First-principles data

SiGe5N8 (space group Pm), +1.8% shear strain between [001] and [010] / DFT-PBEsol / average electron effective mass: 0.28 m₀
R-diniobium pentoxide (space group C2/m), +0.75% equibiaxial strain in (100) / r²SCAN+rVV10 / average electron effective mass: 0.70 m₀; vs experiment: Nb2O5 (α): electron mass = 4 m_e (oxygen-deficient, n-type, Seebeck effect)
CaOF (space group C2/m), +3.6% equibiaxial strain in (001) / r²SCAN+rVV10 / average electron effective mass: 1.25 m₀
ThNF (thorium nitride fluoride) (space group R-3m) / DFT-r2SCAN / average electron effective mass: 1.22 m₀
ordered Li₀.₅Na₀.₅AlSe₂ (space group I-42m), lattice parameters set to LiAgAl₂Se₄ values / DFT (LDA) / average electron effective mass: 0.21 m₀
2H-MoTe2 (space group P63/mmc), -0.75% biaxial strain in the (11-20) plane / DFT (LDA) (remark: doubtful) / average electron effective mass: 0.43 m₀
PbCd₂S₃ (space group P3m1) / N12 (remark: doubtful) / average electron effective mass: 0.85 m₀
ordered Sn₀.₅Ge₀.₅Se (space group Pm), [010] axis strained uniaxially by +0.75% / r²SCAN+rVV10 (remark: doubtful) / average electron effective mass: 0.32 m₀
HgSe (mercury(II) selenide) (space group P3₂21), [1-100] axis strained uniaxially by +0.8% / DFT-r2SCAN (remark: doubtful: two programs disagree under PBEsol) / average electron effective mass: 0.61 m₀; vs experiment: unstrained HgSe (F-43m): electron mass = 0.03 m_e (density-of-states)
C₈H₁₄O₄ (space group P1), at p = 1 GPa / HSE06+D3(BJ) (remark: doubtful) / average electron effective mass: 5.53 m₀
BaNb₂O₆ (barium metaniobate) (space group Pmma), +1.2% equibiaxial strain in (001) / DFT-r2SCAN / average electron effective mass: 0.66 m₀
MgPb₃S₄ (space group C2/m), +2% equibiaxial strain in (001) / AK13 / average electron effective mass: 0.42 m₀
MgPb4SSe4 (space group I4/m), at 3 GPa / BEEF-vdW / average electron effective mass: 0.22 m₀
La₂AlLuO₆ (space group Pm), [001] axis strained uniaxially by -1% / DFT-r2SCAN / average electron effective mass: 0.56 m₀
SrCu₂O₂ (space group I4₁/amd), -2% equibiaxial strain in (100) / DFT-HSE06 / average electron effective mass: 0.37 m₀
C₂₂H₁₅I₂O₆P (space group P1) / HSE06+D3(BJ) (remark: doubtful) / average electron effective mass: 3.76 m₀
AlGeTaO₆ (space group P4₂nm) / TM / average electron effective mass: 0.73 m₀
CFN (space group Imm2) / HSE06+D3 (remark: doubtful) / average electron effective mass: 0.77 m₀
LiAlSe₂ (lithium aluminum diselenide) (space group I-42d) / DFT-r2SCAN / average electron effective mass: 0.40 m₀
C4Cl3CoO4Si (space group R3), at 4.5 GPa / DFT (LDA) / average electron effective mass: 6.95 m₀
wolframite-type MgWO4 (space group P2/c), +1% biaxial strain in the (001) plane, other dimensions held / DFT-HSE06 / average electron effective mass: 2.11 m₀
wurtzite magnesium telluride, +3.6% shear deformation between [1-100] and [11-20] / TASK (remark: doubtful) / average electron effective mass: 0.39 m₀
C₅FeO₅ (space group C2/c), at p = 1 GPa / r²SCAN+D3(BJ) / average electron effective mass: 3.62 m₀
orthorhombic tritantalum pentanitride, +4.5% shear deformation between [001] and [010] / DFT-PBEsol / average electron effective mass: 0.41 m₀